r2SCAN run on BeNi3Si2 (space group P-3m1) finished: formation energy = -0.46 eV/atom
r2SCAN run on CrSi15Ta48 (space group P1) finished: formation energy = -0.41 eV/atom
r2SCAN+rVV10 run on Hg5Cd5Te2S8 (space group P21) finished: formation energy = -0.47 eV/atom
r2SCAN run on Ca7Ta16TeO48 (space group Cm) finished: formation energy = -3.11 eV/atom
rev-vdW-DF2 run on As2Ge3Te6 (space group P63mc) finished: formation energy = -0.05 eV/atom
r2SCAN run on BaLa4Dy4Ru6 (space group P4/mmm) finished: formation energy = -0.25 eV/atom
r2SCAN+D4 run on Bi2Ge3Se6 (space group P21/m) finished: formation energy = -0.28 eV/atom
r2SCANh run on Sr4PdSe3 (space group R-3m) finished: formation energy = -1.91 eV/atom